DFT results

At the HSE06 hybrid DFT level, a sheet of Sc2SeTe2 (+1% uniaxial strain in its plane, at right angles to a shortest lattice vector) shows a computed band gap Eg of 1.5 eV.

At the HSE06 hybrid DFT level, a sheet of PtSn2S6 shows a computed band gap Eg of 2.4 eV.